Simulation summary

Calculations on an extra F atom in amorphous Hf41Si11N48 (mean over cells) with r2SCAN meta-GGA (remark: not checked against measurements; a most stable site has a host atom moved to another place, and a lower one may have been missed; a learned potential made the glass) yield a ΔZPE of the solution energy at the ground-state site, from gas-phase F2 of 0.02 eV and a zero-point vibrational energy correction to the activation energy of diffusion of 0.00 eV.